crystal  space group  case  theory  mean density of states in a window of roughly ±0.2 eV centred on E_F [states/eV per atom]
W2B3  Imm2  +1% biaxial strain in the (100) plane  LAK  0.255